1. tetragonal HfPdAg (I4mm, tetragonal), uniaxially strained by -0.5% along [110]: DFT-PBEsol average volume per atom 17.1 Å^3/atom